Relaxed structures from a DFT study of interstitial Al at the Si core of the 90° Shockley partial in SiC (F-43m)

They can include metastable forms and reference structures, such as a clean host or a free molecule. Learned potentials proposed many of the starting structures, and made any amorphous part.

The defect in the dipole's cell (AlC288Si288, charge +1), relaxed in r2SCAN:
577
Lattice="15.0888 -15.1411 0.0158 16.9147 15.1411 -0.0209 0 0 12.3218" pbc="T T T"
C 12.051 -10.409 0.011
Si 13.832 -9.774 0.009
C 8.432 -7.884 0.019
C 13.82 -7.876 0.008
Si 15.607 -7.253 0.005
Si 10.231 -7.234 0.009
C 15.649 -5.359 0.005
C 20.927 -5.388 0.004
C 10.254 -5.304 0.008
Si 22.698 -4.79 0.02
Si 6.536 -4.728 0.007
Si 12.096 -4.701 0.018
C 22.754 -2.905 0.022
C 27.832 -2.916 0.005
C 2.591 -0.312 0.023
Si 0.79 0.322 -0.001
Si 6.006 0.356 0.001
C 27.266 2.161 0.005
Si 29.039 2.834 -0.007
Si 12.852 2.911 -0.003
C 18.158 4.736 -0.002
C 23.548 4.679 0.028
C 12.865 4.77 0.001
Si 25.349 5.329 0.004
Si 14.634 5.386 0
Si 19.95 5.35 0.003
C 9.334 7.24 -0.008
C 19.947 7.245 0
C 14.624 7.258 0.003
Si 11.097 7.854 0.015
Si 16.388 7.889 -0.003
Si 21.73 7.871 0.007
C 11.071 9.714 0.044
C 16.337 9.773 -0.007
C 21.679 9.77 -0.007
Si 12.814 10.357 0.003
Si 18.096 10.405 -0.011
Si 11.031 0.486 0.125
Si 23.55 2.755 0.063
Si 24.521 -2.324 0.167
C 25.056 -0.501 0.603
Si 8.788 0.559 1.091
C 26.586 -0.492 1.315
C 8.811 -2.921 1.444
C 8.476 2.335 1.439
C 13.046 -12.931 1.545
Si 14.807 -12.293 1.548
C 14.734 -10.402 1.548
C 20.03 -10.381 1.529
Si 16.502 -9.772 1.545
C 11.124 -7.876 1.549
C 16.489 -7.884 1.544
C 21.774 -7.893 1.535
Si 18.261 -7.255 1.542
Si 23.541 -7.297 1.547
Si 12.926 -7.249 1.55
C 18.295 -5.371 1.542
Si 20.071 -4.758 1.544
Si 9.249 -4.718 1.51
Si 14.784 -4.724 1.548
C 20.16 -2.873 1.539
C 3.73 -2.832 1.542
Si 16.741 -2.194 1.539
Si 11.936 -1.95 1.539
C 22.182 -0.384 1.488
C 16.978 -0.309 1.525
Si 18.796 0.314 1.496
Si 30.161 0.315 1.51
C 3.255 2.222 1.53
C 18.979 2.2 1.526
C 13.727 2.303 1.539
Si 20.806 2.8 1.532
Si 4.979 2.89 1.514
Si 15.486 2.897 1.537
Si 10.227 2.974 1.517
C 20.841 4.699 1.542
C 26.242 4.669 1.539
C 10.223 4.806 1.53
C 15.515 4.766 1.54
Si 6.693 5.393 1.504
Si 11.994 5.395 1.541
Si 17.287 5.381 1.539
C 22.633 7.22 1.55
C 17.279 7.264 1.539
Si 13.74 7.879 1.545
Si 19.052 7.885 1.539
C 13.698 9.752 1.546
C 19 9.777 1.534
Si 15.443 10.397 1.535
Si 20.766 10.411 1.533
C 15.346 12.281 1.522
Si 17.079 12.929 1.521
C 16.872 14.822 1.516
Si 11.127 -9.799 1.552
Si 7.5 -7.27 1.559
C 23.537 -5.451 1.557
C 7.457 -5.375 1.55
C 12.971 -5.34 1.552
Si 25.285 -4.839 1.622
C 14.922 -2.823 1.55
Si 21.933 -2.274 1.553
Si 26.957 -2.328 1.553
Si 5.485 -2.183 1.563
Si 9.835 -1.55 1.606
C 5.301 -0.282 1.595
C 11.987 -0.09 1.607
Si 3.45 0.335 1.558
Si 13.689 0.45 1.567
Si 26.269 2.729 1.551
Si 22.643 5.312 1.567
C 11.982 7.249 1.553
C 25.258 -2.997 1.712
C 24.388 2.107 1.655
Si 23.927 0.232 1.868
C 9.22 -0.27 2.791
C 29.267 -0.334 3.009
Si 21.358 0.268 3.019
Si 27.395 0.267 2.962
Si 7.586 2.928 3.009
C 7.584 4.78 3.034
C 15.708 -12.926 3.087
Si 17.457 -12.289 3.089
C 12.047 -10.416 3.088
C 17.392 -10.405 3.084
Si 13.829 -9.778 3.087
Si 19.146 -9.768 3.077
C 8.43 -7.886 3.096
C 13.82 -7.88 3.087
C 19.13 -7.895 3.08
Si 15.606 -7.255 3.085
Si 20.893 -7.281 3.077
Si 10.224 -7.221 3.083
C 15.649 -5.361 3.086
C 20.904 -5.424 3.083
C 10.235 -5.271 3.065
Si 22.668 -4.849 3.09
Si 6.545 -4.702 3.097
Si 12.083 -4.688 3.079
Si 17.439 -4.735 3.083
C 22.679 -3.023 3.088
C 27.835 -2.903 3.101
C 6.333 -2.779 3.131
C 12.287 -2.782 3.148
C 17.557 -2.846 3.084
Si 2.812 -2.208 3.093
Si 14.14 -2.171 3.13
Si 19.347 -2.224 3.078
C 2.602 -0.313 3.085
C 14.384 -0.286 3.126
C 19.568 -0.336 3.058
Si 0.804 0.322 3.069
Si 16.174 0.337 3.097
Si 10.994 0.461 3.091
C 16.318 2.224 3.079
C 21.669 2.155 3.096
C 27.241 2.166 3.064
C 5.84 2.313 3.059
C 11.058 2.305 3.055
Si 18.112 2.845 3.075
Si 29.027 2.823 3.06
Si 12.839 2.901 3.075
C 18.161 4.734 3.078
C 23.544 4.678 3.129
C 12.858 4.763 3.082
Si 19.953 5.349 3.082
Si 25.349 5.326 3.088
Si 9.342 5.399 3.07
Si 14.63 5.382 3.081
C 9.333 7.247 3.079
C 19.95 7.246 3.08
C 14.621 7.254 3.084
Si 11.1 7.849 3.1
Si 16.385 7.886 3.08
Si 21.734 7.874 3.086
C 11.08 9.698 3.127
C 16.335 9.77 3.077
C 21.685 9.78 3.079
Si 12.814 10.36 3.093
Si 18.093 10.402 3.075
C 17.982 12.291 3.066
Si 14.448 12.918 3.055
Al 8.204 -2.317 3.21
Si 6.009 0.45 3.19
Si 23.539 2.756 3.186
Si 24.358 -2.35 3.264
C 23.851 -0.516 3.729
Si 8.145 0.435 4.215
C 22.316 -0.505 4.405
C 26.73 -0.379 4.547
C 8.466 2.264 4.518
C 13.032 -12.935 4.621
Si 14.801 -12.298 4.625
C 14.73 -10.406 4.627
C 20.031 -10.38 4.621
Si 11.144 -9.775 4.628
Si 16.499 -9.775 4.624
C 11.132 -7.863 4.622
C 16.486 -7.888 4.624
C 21.776 -7.894 4.616
Si 18.257 -7.26 4.62
Si 23.542 -7.288 4.635
Si 7.53 -7.236 4.637
Si 12.928 -7.241 4.625
C 18.29 -5.38 4.623
C 23.539 -5.435 4.642
C 7.522 -5.303 4.63
C 12.966 -5.338 4.621
Si 20.064 -4.772 4.621
Si 9.355 -4.664 4.642
Si 14.782 -4.729 4.628
C 20.146 -2.898 4.621
Si 21.915 -2.332 4.611
Si 26.951 -2.271 4.63
Si 16.743 -2.201 4.635
C 16.981 -0.315 4.633
Si 3.405 0.33 4.64
Si 18.776 0.317 4.608
Si 30.14 0.312 4.569
Si 13.485 0.356 4.649
C 3.253 2.223 4.615
C 13.657 2.235 4.618
C 18.967 2.206 4.619
Si 20.789 2.818 4.622
Si 26.338 2.809 4.637
Si 4.981 2.891 4.61
Si 10.209 2.912 4.599
Si 15.447 2.856 4.617
C 15.496 4.739 4.62
C 20.84 4.717 4.627
C 26.277 4.713 4.622
C 10.214 4.769 4.607
Si 22.646 5.337 4.65
Si 6.698 5.386 4.586
Si 11.985 5.379 4.626
Si 17.276 5.366 4.619
C 11.978 7.239 4.637
C 17.274 7.252 4.62
C 22.651 7.253 4.63
Si 13.738 7.872 4.627
Si 19.05 7.878 4.621
C 13.699 9.742 4.627
C 18.998 9.768 4.617
Si 15.442 10.397 4.616
Si 20.765 10.405 4.622
C 15.345 12.286 4.603
Si 17.079 12.931 4.604
C 16.872 14.825 4.582
Si 25.293 -4.828 4.682
C 25.273 -2.977 4.737
C 3.712 -2.848 4.653
C 9.417 -2.76 4.688
C 14.939 -2.838 4.653
Si 5.454 -2.185 4.657
Si 11.295 -2.141 4.659
C 5.155 -0.298 4.67
C 11.599 -0.249 4.685
C 24.559 2.141 4.741
Si 24.989 0.259 4.953
C 7.837 -0.307 5.947
Si 21.532 0.258 6.049
Si 8.318 -2.166 6.125
C 19.659 -0.341 6.105
C 29.35 -0.337 6.124
Si 27.561 0.266 6.081
C 5.88 2.24 6.133
C 21.701 2.156 6.138
Si 7.597 2.905 6.084
C 7.584 4.765 6.114
Si 9.342 5.384 6.145
Si 14.451 12.909 6.143
C 15.703 -12.925 6.167
Si 17.453 -12.288 6.166
C 12.049 -10.408 6.17
C 17.392 -10.401 6.163
Si 13.831 -9.774 6.169
Si 19.146 -9.753 6.155
C 8.435 -7.88 6.178
C 13.818 -7.876 6.167
C 19.136 -7.879 6.158
Si 15.606 -7.255 6.166
Si 20.905 -7.264 6.157
Si 10.234 -7.242 6.17
C 15.647 -5.364 6.168
C 20.928 -5.391 6.163
C 10.266 -5.336 6.163
Si 22.698 -4.792 6.181
Si 6.577 -4.701 6.174
Si 12.083 -4.71 6.165
Si 17.439 -4.738 6.165
C 22.756 -2.907 6.183
C 27.83 -2.917 6.167
C 6.497 -2.811 6.168
C 12.202 -2.812 6.165
C 17.564 -2.849 6.17
Si 2.819 -2.203 6.184
Si 14.05 -2.192 6.171
Si 19.359 -2.224 6.156
C 2.599 -0.311 6.186
C 14.315 -0.309 6.167
Si 0.794 0.323 6.161
Si 6.048 0.345 6.162
Si 16.12 0.328 6.154
C 16.292 2.214 6.159
C 27.265 2.161 6.166
C 11.083 2.349 6.151
Si 18.094 2.844 6.155
Si 23.55 2.757 6.226
Si 29.038 2.834 6.153
Si 12.836 2.906 6.16
C 18.154 4.733 6.161
C 23.549 4.682 6.19
C 12.867 4.767 6.164
Si 25.349 5.333 6.166
Si 14.63 5.381 6.162
Si 19.95 5.353 6.165
C 9.334 7.236 6.156
C 14.625 7.255 6.166
C 19.955 7.25 6.163
Si 11.096 7.852 6.179
Si 16.387 7.887 6.161
Si 21.743 7.884 6.168
C 11.07 9.712 6.207
C 16.339 9.772 6.158
C 21.707 9.785 6.158
Si 12.813 10.356 6.165
Si 18.098 10.406 6.157
C 17.985 12.296 6.155
Si 24.522 -2.325 6.328
Si 10.932 0.507 6.298
C 25.056 -0.501 6.763
Si 8.826 0.493 7.316
C 26.586 -0.492 7.476
C 9.405 -2.74 7.64
C 22.185 -0.385 7.649
C 8.456 2.305 7.615
C 13.046 -12.931 7.705
Si 14.807 -12.292 7.708
C 14.733 -10.402 7.707
C 20.03 -10.377 7.683
Si 11.128 -9.801 7.714
Si 16.502 -9.773 7.704
C 11.126 -7.884 7.713
C 16.489 -7.887 7.704
C 21.774 -7.895 7.692
Si 18.261 -7.258 7.701
Si 23.541 -7.298 7.708
Si 7.536 -7.231 7.721
Si 12.924 -7.249 7.71
C 23.537 -5.452 7.718
C 18.296 -5.376 7.702
C 7.536 -5.297 7.711
C 12.963 -5.345 7.712
Si 20.072 -4.76 7.703
Si 9.358 -4.668 7.68
Si 14.773 -4.729 7.708
C 20.166 -2.876 7.699
C 3.795 -2.814 7.716
C 14.892 -2.835 7.711
Si 21.936 -2.275 7.713
Si 26.956 -2.328 7.714
Si 5.586 -2.154 7.725
Si 11.341 -2.151 7.696
Si 16.716 -2.204 7.7
C 16.958 -0.318 7.686
Si 3.464 0.34 7.715
Si 13.518 0.334 7.72
Si 18.784 0.311 7.657
Si 30.16 0.316 7.669
C 3.258 2.225 7.687
C 13.657 2.223 7.701
C 18.973 2.199 7.688
Si 26.269 2.73 7.712
Si 20.806 2.804 7.693
Si 4.981 2.895 7.666
Si 10.205 2.945 7.682
Si 15.437 2.854 7.7
C 15.495 4.738 7.702
C 20.847 4.709 7.703
C 26.242 4.67 7.7
C 10.218 4.791 7.696
Si 22.654 5.329 7.728
Si 6.696 5.388 7.657
Si 11.987 5.382 7.703
Si 17.275 5.369 7.7
C 11.98 7.241 7.715
C 17.28 7.259 7.701
C 22.658 7.253 7.711
Si 13.737 7.874 7.706
Si 19.059 7.89 7.701
C 13.696 9.748 7.708
C 19.019 9.786 7.696
Si 15.441 10.395 7.697
Si 20.797 10.429 7.696
C 15.342 12.28 7.685
Si 17.072 12.93 7.684
C 16.87 14.823 7.675
Si 25.284 -4.839 7.784
C 5.329 -0.265 7.76
C 11.77 -0.296 7.751
C 24.39 2.108 7.817
C 25.257 -2.997 7.873
Si 23.929 0.232 8.029
C 9.103 -0.28 9.056
Si 27.395 0.267 9.123
C 15.708 -12.924 9.246
Si 17.457 -12.287 9.246
C 17.392 -10.404 9.243
Si 13.83 -9.778 9.248
Si 19.147 -9.766 9.235
C 13.819 -7.881 9.249
C 19.131 -7.895 9.24
Si 15.607 -7.257 9.245
Si 20.894 -7.282 9.235
Si 10.229 -7.229 9.25
C 15.649 -5.367 9.244
C 20.904 -5.425 9.243
C 10.248 -5.298 9.244
Si 17.439 -4.74 9.241
C 22.68 -3.024 9.249
C 17.562 -2.852 9.232
Si 2.821 -2.202 9.237
Si 14.044 -2.187 9.249
Si 19.348 -2.227 9.232
Si 8.594 -2.106 9.194
C 2.603 -0.308 9.237
C 19.569 -0.338 9.212
C 29.266 -0.333 9.169
Si 0.804 0.325 9.225
Si 16.134 0.327 9.241
Si 21.358 0.268 9.176
C 11.023 2.236 9.22
C 16.298 2.214 9.236
C 27.241 2.166 9.225
C 5.821 2.344 9.22
Si 18.101 2.843 9.232
Si 29.028 2.823 9.221
Si 7.575 2.941 9.16
Si 12.799 2.859 9.234
C 12.845 4.736 9.242
C 18.16 4.735 9.238
C 7.579 4.792 9.195
Si 25.35 5.33 9.248
Si 9.339 5.396 9.229
Si 14.618 5.365 9.24
Si 19.957 5.358 9.242
C 9.332 7.247 9.24
C 14.618 7.244 9.244
C 19.967 7.264 9.24
Si 16.384 7.882 9.24
Si 21.76 7.904 9.246
C 16.338 9.768 9.235
C 21.742 9.829 9.237
Si 18.097 10.405 9.231
C 17.988 12.294 9.218
Si 14.444 12.918 9.215
C 12.047 -10.417 9.251
C 8.435 -7.881 9.259
Si 22.668 -4.849 9.251
Si 12.075 -4.701 9.254
Si 6.632 -4.64 9.256
C 27.832 -2.904 9.262
C 12.166 -2.8 9.269
C 6.618 -2.67 9.255
C 14.323 -0.304 9.267
Si 10.879 0.35 9.252
C 21.669 2.156 9.255
Si 23.539 2.758 9.345
C 23.546 4.682 9.289
Si 11.099 7.847 9.26
C 11.08 9.697 9.288
Si 12.812 10.359 9.253
Si 24.358 -2.349 9.425
Si 5.994 0.493 9.361
C 23.851 -0.516 9.89
Si 8.091 0.509 10.387
C 22.316 -0.504 10.564
C 26.731 -0.379 10.708
Si 30.14 0.312 10.728
C 8.438 2.313 10.699
Si 10.195 2.901 10.749
Si 6.693 5.397 10.745
C 16.872 14.826 10.739
C 13.033 -12.935 10.782
Si 14.801 -12.298 10.786
C 14.731 -10.406 10.788
C 20.027 -10.37 10.786
Si 11.145 -9.777 10.792
Si 16.5 -9.775 10.785
C 11.134 -7.865 10.79
C 16.487 -7.888 10.786
C 21.775 -7.887 10.777
Si 18.259 -7.26 10.781
Si 23.542 -7.285 10.794
Si 7.532 -7.236 10.801
Si 12.93 -7.242 10.789
C 18.29 -5.38 10.783
C 23.539 -5.433 10.803
C 7.528 -5.301 10.8
C 12.968 -5.34 10.791
Si 20.065 -4.772 10.781
Si 25.293 -4.827 10.842
Si 9.347 -4.664 10.795
Si 14.784 -4.729 10.783
C 20.147 -2.898 10.778
C 3.736 -2.839 10.765
C 14.942 -2.837 10.759
C 9.372 -2.729 10.81
Si 21.915 -2.331 10.77
Si 26.95 -2.271 10.792
Si 5.481 -2.157 10.755
Si 16.744 -2.201 10.768
Si 11.311 -2.144 10.83
C 5.134 -0.286 10.823
C 16.979 -0.315 10.77
Si 3.391 0.334 10.797
Si 18.774 0.317 10.756
Si 13.491 0.352 10.801
C 3.246 2.227 10.777
C 13.652 2.229 10.78
C 18.967 2.206 10.773
Si 20.789 2.819 10.779
Si 26.339 2.808 10.797
Si 4.969 2.905 10.771
Si 15.444 2.855 10.776
C 15.494 4.738 10.78
C 20.842 4.719 10.786
C 26.278 4.713 10.782
C 10.214 4.762 10.767
Si 22.647 5.339 10.809
Si 11.981 5.374 10.782
Si 17.276 5.367 10.778
C 11.978 7.235 10.796
C 17.276 7.254 10.779
C 22.653 7.257 10.792
Si 13.737 7.869 10.784
Si 19.053 7.882 10.779
C 13.699 9.741 10.786
C 19.005 9.774 10.771
Si 15.441 10.397 10.773
Si 20.776 10.414 10.769
C 15.344 12.286 10.759
Si 17.078 12.931 10.756
C 25.272 -2.977 10.899
C 11.622 -0.268 10.851
C 24.56 2.141 10.9
Si 24.989 0.259 11.113
C 7.786 -0.28 12.106
Si 8.099 -2.194 12.171
Si 21.531 0.258 12.207
Si 27.562 0.266 12.242
Si 7.579 2.941 12.237
C 15.701 -12.925 12.329
Si 17.45 -12.287 12.33
C 17.391 -10.4 12.327
Si 19.145 -9.75 12.321
C 19.136 -7.877 12.323
Si 20.904 -7.261 12.32
Si 17.441 -4.735 12.323
C 6.359 -2.83 12.281
C 12.321 -2.805 12.287
C 17.561 -2.843 12.318
Si 2.815 -2.204 12.321
Si 14.149 -2.181 12.289
Si 19.358 -2.222 12.311
C 14.371 -0.289 12.316
C 19.658 -0.339 12.259
C 29.352 -0.337 12.285
Si 16.158 0.338 12.301
C 16.311 2.225 12.314
C 21.7 2.155 12.296
C 5.87 2.25 12.299
C 11.077 2.337 12.312
Si 18.106 2.848 12.311
C 7.577 4.787 12.281
Si 9.342 5.391 12.3
C 17.984 12.294 12.299
Si 14.453 12.909 12.302
